First-principles data

Formula	Space group	Theory	Remark	Mixing energy relative to In2GeSiO7 and In2SnSiO7 in the Cm structure [meV atom⁻¹]
monoclinic ordered In2Sn0.5Ge0.5SiO7	Cm	LAK	doubtful: it includes the strain energy of another functional's geometry	10.07